Simulation summary

La₄Y₂O₉ [C2/m, no. 12] was studied in r²SCANh, where its V/N equals 16 Å³/atom.